* ordered Ga₂.₅Al₀.₅N₂As (P3m1): GGA-PBEsol lowest optical phonon at the zone centre (negative if imaginary) 37.41 cm⁻¹